Simulation summary

Calculations on an O vacancy near the interface of Al2O3 on 4H-SiC(0001) (0.5 Å into the amorphous Al2O3 from interface 2, the C face, (000-1), of 4H-SiC against Al2O3, at a site bonded to 1 Al + 1 C) with DFT-HSE06 (remark: one site in one model) yield a net spin moment (charge state -2) of 0.00 μB and a shortest distance across the vacancy, C-Al (charge state -2) of 2.31 Å.